Q: What does r²SCAN give for CoMn in Pm$\bar{3}$m, No. 221?
A: The volume per atom is 11 Å3/atom.